{"compound": "CuGaO2 (copper gallium oxide)", "space_group": "R3m, No. 160", "system": "+2.25% uniaxial strain along [11-20], other dimensions held", "method": "DFT (PBEsol)", "mean distance to the nearest neighbour [Å]": 1.906, "shortest distance from Ga to its first shell of neighbours [Å]": 1.854, "longest distance from Ga to its first shell of neighbours [Å]": 1.978}
{"compound": "ordered SnSe1.25S0.75", "space_group": "Cm, No. 8", "method": "MACE-MPA-0+D3(BJ) (machine-learned potential)", "lowest optical phonon at the zone centre (negative if imaginary) [cm⁻¹]": 54.39}